{"compound": "reaction Rh(CH2CHCHCH2)(Cp)* → Rh(Cp)* + CH2CHCHCH2* on Rh(111) precovered with 7.6 CO per nm²", "system": "cell cross-section 1.57 nm^2", "method": "harmonic transition-state theory on rev-vdW-DF2", "remark": "this method missed its lab check on clean surfaces' barriers; an adsorbate's ring lies on the surface, and has nearly left its metal; a lower path may have been missed; DFT didn't follow the whole path; may be too fast, as any rise to the separated fragments isn't counted", "log10 of the rate constant of the forward reaction in s⁻¹ at 200 °C": 0.9, "log10 of the rate constant of the forward reaction in s⁻¹ at 300 °C": 3.0, "log10 of the rate constant of the forward reaction in s⁻¹ at 400 °C": 4.4}
{"compound": "dissociation of adsorbed CH3CH(CH3)OH into adsorbed CH3CH(CH3)O and H on Cl-precovered Ir(111) (7.8 Cl atoms per nm²)", "system": "cell cross-section 1.03 nm^2", "method": "harmonic transition-state theory on rev-vdW-DF2", "remark": "this method missed its lab check on clean surfaces' barriers; the layer rearranges into a higher form than its reference, and a lower one may exist; the barrier may be too high, as the path starts above the reactants' lowest state; the search may have missed a lower arrangement of the layer; may be too fast, as any rise to the separated fragments isn't counted", "log10 of the rate constant of the forward reaction in s⁻¹ at 200 °C": 0.9, "log10 of the rate constant of the forward reaction in s⁻¹ at 300 °C": 3.0, "log10 of the rate constant of the forward reaction in s⁻¹ at 400 °C": 4.5}